Calculated properties

interstitial-type H defect near the boundary of non-crystalline HfO2 on non-crystalline In2O3 (depth of 6.8 Å in amorphous In2O3 from interface 2, 1 O neighbor(s) in charge state +1, 2 In neighbor(s) in charge state -1, EF = E_VBM of a-In2O3, referenced to molecular H2) was studied in HISS (remark: one site in one model; not converged with the cell's size; not checked against measurements), where its defect formation energy in charge state 0 equals 2.43 eV.

Within RPBE//rev-vdW-DF2, atomic oxygen adsorbed on Ti5Si3(0001) exposing both Si and Ti atoms (remark: the same calculation in rev-vdW-DF2 missed its lab check; its magnetic state may differ from rev-vdW-DF2's; the program warned about an electronic state; an adsorbed atom has sunk below the surface) is found to have a ΔEf [H2O(g)/H2(g) reference] of -2.59 eV.